First-principles data

Si(100)-(2×1), with one H on each dimer atom, reaction Si-H* + SiH(NMe2)3 → Si-SiH(NMe2)2* + HNMe2 (ligand exchange on a hydrogen-ended surface), 1.18 nm² cell; ωB97M-V//r2SCAN+rVV10 (remark: not checked against measurements); E_a from the adsorbed state 1.23 eV; E_TS relative to separated reactants 0.57 eV; activation energy of the reverse reaction starting from the adsorbed products 0.84 eV; max(E_j − E_i) over all states i and later states j of the reaction path, including the desorbed state 1.23 eV
hydroxylated wurtzite ZnO(0001), with 5.6 bridging OH per nm², reaction O-ZnEt* + O3 → O-Zn(OOOEt)* (oxidant's insertion; following O-H* + ZnEt2 → O-ZnEt* + C2H6; the grafted Zn is bonded to one O and one OH of the surface), 1.08 nm² cell; rev-vdW-DF2//r2SCAN+rVV10 (remark: not checked against measurements; an electron probably moves on adsorption; its electronic state is in doubt; one determinant describes ozone poorly; the polar slab has an unscreened field; the surface has already gained unpaired spins); E_a from the adsorbed state 0.40 eV
otherwise H-covered Si(001)-2×1, reaction SiH3* → SiH* + H2(g) (elimination from an adsorbed fragment; the group's H leaves with one of its own H atoms) at the two atoms of one dimer (Ge-SiH3 and Ge-H), 2.36 nm² cell; rev-vdW-DF2//r2SCAN+rVV10 (remark: not checked against measurements); activation energy barrier (E_a) 2.04 eV
ZrO2(-111) (monoclinic phase, bare surface), etch step HCl(g) → Cl (on 1 Zr) + H (on 1 O) (HCl splitting its H-Cl bond, starting over Zr and O), surface unit cell of 1.33 nm²; r2SCAN+rVV10 (remark: not checked against measurements; no saddle was found); E_TS − E_IS 0.00 eV
amorphous SiO2 surface bearing 4.1 OH groups per nm², reaction OctPO3H2 → C8H18O3P* + H* (by O-H scission, opening one of the surface's Si-O bonds; OctPO3H2 = octylphosphonic acid), 2.90 nm² surface unit cell; HSE06-D3(BJ)//r2SCAN+rVV10 (remark: r2SCAN+rVV10 missed its lab check on barriers; a lower path may exist; one patch of a glass that a learned potential made; the slab has a lower form); activation barrier relative to the adsorbed state 0.73 eV; E_TS relative to the separated reactants -1.19 eV
amorphous Si3N4 with 4.3 NH2 and 4.3 NH per nm², reaction N-H* + HfCp2Me2 → N-Hf(C5H5)Me2* + CpH (HfCp2Me2 = bis(cyclopentadienyl)dimethylhafnium), 1.16 nm² cell; ωB97M-V//r2SCAN+rVV10 (remark: r2SCAN+rVV10 missed its lab check on barriers; an approximate top, which may be no true saddle; its edge-sharing tetrahedra may be unusually reactive; one patch of a glass that a learned potential made; the slab has a lower form); activation barrier relative to the adsorbed state 2.23 eV; E_TS relative to the separated reactants 1.25 eV
H-terminated Si0.75Ge0.25(001)-(2×1) apart from the reaction site, pseudomorphically strained to Si (−1.0%), reaction Cl* + H* → HCl(g) (recombinative desorption) at the two atoms of one dimer (Si-Cl and Ge-H), surface cell area 2.36 nm²; ωB97M-V//r2SCAN+rVV10 (remark: r2SCAN+rVV10 missed its lab check on barriers; no saddle was found; one random arrangement of the alloy); activation energy barrier (E_a) 2.77 eV
bare TiN(100), reaction BuCHCH2 → C6H11* + H* (by C-H scission, with the H going to the surface's N; BuCHCH2 = 1-hexene), 1.16 nm² cell; r2SCAN+rVV10 (remark: this method missed its lab check on barriers; crowded by its periodic images); activation barrier relative to the adsorbed state 1.14 eV
HfO2(-111) (monoclinic phase, bare surface), ligand transfer O* + TiF4 → O-TiF3* + F*, which hands F to a top Hf atom (originally bonded to 6 O), surface unit cell of 1.31 nm²; rev-vdW-DF2//r2SCAN+rVV10 (remark: not checked against measurements; a higher saddle may lie on the way; the barrier may be largely the molecule's release from another site); E_a from the adsorbed state 0.24 eV; transition state energy with respect to the separated reactants -2.16 eV; backward reaction barrier 0.08 eV; max_(i<j) (E_j − E_i) along the reaction path 0.24 eV
amorphous Al2O3 surface bearing 7.2 OH groups per nm², reaction O-H* + Mo(PhEt)2 → O-Mo(PhEt)(PhEt·H)* (Mo(PhEt)2 = bis(ethylbenzene)molybdenum) at a full inhibitor layer of acetylacetone (enol) (bound by Hacac + OH* → C5H7O2* + H2O; 3.6 per nm²), less one molecule per cell,, 1.11 nm² surface unit cell; optB88-vdW//r2SCAN+rVV10 (remark: not checked against measurements; a lower path may exist; an unconfirmed saddle; crowded by its periodic images; one patch of a glass that a learned potential made; the slab has a lower form); activation barrier relative to the adsorbed state 3.04 eV
Ge(100)-(2×1):H with one H per dimer atom, reaction PH3 → PH2* + H*, 1.28 nm² surface unit cell; r2SCAN+rVV10 (remark: this method missed its lab check on barriers); activation barrier relative to the adsorbed state 1.35 eV; E_TS relative to the separated reactants 1.12 eV
AlN(10-10) surface terminated by one NH2 per top-layer Al and one H per top-layer N, reaction N-AlMe2* + NH3 → N-AlMe(NH2)* + CH4 (co-reactant's ligand exchange; following N-H* + AlMe3 → N-AlMe2* + CH4; the grafted Al is bonded to one N and one NH2 of the surface), surface cell area 0.93 nm²; ωB97M-V//r2SCAN+rVV10 (remark: r2SCAN+rVV10 missed its lab check on barriers; a higher saddle may lie on the way); E_a from the adsorbed state 1.82 eV; E_TS relative to separated reactants 1.44 eV; activation energy of the reverse reaction starting from the adsorbed products 2.09 eV
bare W(110), reaction Ru(tmm)(CO)3 → C7H5O3Ru* + H* (by C-H scission; Ru(tmm)(CO)3 = tricarbonyl(trimethylenemethane)ruthenium), 1.13 nm² cell; RPBE//r2SCAN+rVV10 (remark: r2SCAN+rVV10 missed its lab check on barriers; the adsorbed molecule has a nearly broken bond); activation barrier relative to the adsorbed state 0.36 eV
β-ZrF4(100) surface, ligand transfer F* + CCl4 → Cl* + CFCl3, which hands Cl to a top Zr atom (originally bonded to 6 F), surface unit cell of 1.54 nm²; HSE06-D3(BJ)//r2SCAN+rVV10 (remark: r2SCAN+rVV10 missed its lab check on barriers); E_a from the adsorbed state 0.64 eV; transition state energy with respect to the separated reactants 0.17 eV; E_TS − E_intermediate for the reverse step 0.27 eV; largest cumulative energy rise from any state to a later one on the reaction and desorption pathway 0.65 eV
bare Mo(110), reaction SiMe2(nOct)(NMe2) → C12H28NSi* + H* (by C-H scission; SiMe2(nOct)(NMe2) = (dimethylamino)dimethyl(octyl)silane), 1.54 nm² cell; r2SCAN+rVV10 (remark: this method missed its lab check on barriers; crowded by its periodic images); activation barrier relative to the adsorbed state 0.48 eV; E_TS relative to the separated reactants -1.66 eV
SiC (4H polytype, (0001) surface, each top Si singly F-terminated), etch step (*C)3SiF + H(g) → (*C)2SiHF + *C• (H• breaking the Si-C back bond, from the Si side), 0.98 nm² supercell; HSE06-D3(BJ)//r2SCAN+rVV10 with a ωB97M-V cluster correction (remark: r2SCAN+rVV10 missed its lab check on barriers; a higher saddle may lie on the way; a lower path may exist; on the hexagonally stacked one of this polytype's two terraces; semilocal DFT tends to lower or remove radicals' barriers); E_a (from the adsorbed state) 1.21 eV; TS energy relative to isolated reactants 1.20 eV; ΔE‡_rev 0.22 eV; effective activation energy E_a,eff (greatest rise from any state to any later state) 1.21 eV
clean Ru(0001), reaction C5H9O2* → C4H9* + CO2 at a full inhibitor layer of pivalic acid (bound by tBuCOOH → C5H9O2* + ½ H2; 3.8 per nm²), 1.57 nm² surface unit cell; rev-vdW-DF2//r2SCAN+rVV10 (remark: r2SCAN+rVV10 missed its lab check on layers' densities and losses; a higher saddle may lie on the way; other bonds change too); kinetic barrier 1.54 eV